Computed values

low-density amorphous InGaZnO$_4$ (4.75 g/cm³), O atom (bonded to 1 In, 1 Ga and 1 Zn; 3.52 Å from the defect) at an O vacancy holding two H (charge 0; as two H on metals; the missing O was bonded to 2 In, 1 Ga and 1 Zn; nearest metals Zn at 2.0 Å, Ga at 2.4 Å, In at 2.5 Å, In at 2.5 Å and Ga at 3.3 Å) | HSE06 on r²SCAN geometries (remark: such values missed their lab check; a learned potential made the glass) | electric quadrupole coupling constant C_Q of the O-17 nucleus: 4.64 MHz